First-principles data

Crystal  Space group  Case  Functional  Remark  CBM effective mass [m_e]
InAl₂As₃  Cm, No. 8  -  DFT-PBE  -  0.08
CdI₂  -  atomically thin sheet, isotropic in-plane strain of +3%  DFT (LDA)  -  0.44
NaLaZr₂O₆  P4/mmm, No. 123  -  DFT-PBE  doubtful  0.62
Cd2V2O7  Fd-3m  -  DFT-PBEsol  -  0.71